Compound, Symmetry, System, Theory, Remark, Result
amorphous In-Ga-Zn oxide (In:Ga:Zn = 1:3:2), -, "O atom (bonded to 1 In and 2 Ga; 3.38 Å from the defect) at interstitial H (charge +1; as a hydroxyl; nearest metals Ga at 2.5 Å, Zn at 2.7 Å, In at 2.8 Å, Ga at 3.4 Å and Ga at 3.4 Å)", LAK on r2SCAN geometries, such values missed their lab check; a learned potential made the glass, ¹⁷O NMR quadrupolar coupling parameter C_Q 5.43 MHz
clean Si0.25Ge0.75(001)-2×1, -, "band of the umbrella of SiH3 bonded to Si (one mode per cell) at the reacting site after the step Si2H6(g) → Si2H5* + H* (at the two atoms of one dimer (bare Si and bare Si)), cell area 2.5 nm²", PBEsol, the product may have lower forms, vibrational frequency in the harmonic approximation 746 cm⁻¹
aluminum, "Fm-3m, cubic", "substitutional-interstitial Ti-B pair (Ti on the Al site), 108-site cell, d_pair = 4.46 Å, 1 host neighbor in common, CN(B–Al) = 6", RPBE on rescaled r2SCAN geometries, "not checked against measurements; takes r2SCAN's k-mesh correction, which is too large for this functional; the interaction reaches far, so further shells and periodic images may matter; may not be converged with the k-mesh", binding energy (positive for attraction) 0.053 eV
gaseous Ni(EtCp)(OH)⁻, -, anion of: (ethylcyclopentadienyl)(hydroxo)nickel, ωB97M-V//ωB97X-D3(BJ), -, spin multiplicity of the ground state 2